| Crystal | Symmetry | System | Functional | Volume per atom [A^3/atom] |
|---|---|---|---|---|
| BaPd$_2$Sn | C2/m, monoclinic | - | DFT-PBEsol | 25.1 |
| Pt$_2$AgGa$_2$ | P$\bar{3}$m1, trigonal | - | HISS | 17.1 |
| ordered GeS$_{0.2}$Se$_{0.6}$Te$_{0.2}$ | R3m, rhombohedral | (0001) biaxial strain, ε = -1% | PET-OMAD-S (machine-learned potential) | 22.2 |
| Pb$_3$SrNb$_2$O$_9$ | P$\bar{3}$m1, trigonal | - | DFT-r2SCAN | 15.9 |